DFT results

Compound & Method & Remark & Log10 of the forward rate constant in s⁻¹ (200 °C) & Log10 of the forward rate constant in s⁻¹ (300 °C) & Log10 of the forward rate constant in s⁻¹ (400 °C) & Log10 of the backward rate constant in s⁻¹ (300 °C, per site at unit coverages) \\
\hline
reaction Ti(CH3NCH2)* → Ti* + CH3NCH2* on Si/Ti-terminated C54-TiSi2(131) (axes a < b < c) & harmonic transition-state theory on rev-vdW-DF2 & this method missed its lab check on barriers; no saddle was found on the path & 5.8 & 7.1 & 8.1 & 11.4 \\